Al3ReZr3Si2 (P-62m, #189) was studied in PBEsol+SOC, where its electronic DOS in a window of about ±0.2 eV centered on the Fermi energy equals 0.555 states/eV per atom.

Within WC, NiFe (P42/mmc) (started as P42/mmc) is found to have an electronic DOS in a window of about ±0.2 eV centered on the Fermi energy of 0.738 states/eV per atom, a near-EF spin polarization of -51.59 % and a maximum local spin moment of 2.666 μ_B. As measured, Fe0.5Ni0.5 (alloy, Fm-3m) has an ordered moment of 2.54 μB (single crystal, for Fe, 300 K, disordered, neutron scattering).

Within optB86b-vdW, Ga5RhU (P4/mmm, #123) (+2.4% uniaxial deformation along [100], cell otherwise fixed) is found to have an electronic DOS in a window of about ±0.2 eV centered on the Fermi energy of 0.659 states/eV per atom.

Within r2SCAN+rVV10, PdRhAs (P4/nmm, #129) is found to have an electronic DOS in a window of about ±0.2 eV centered on the Fermi energy of 0.145 states/eV per atom.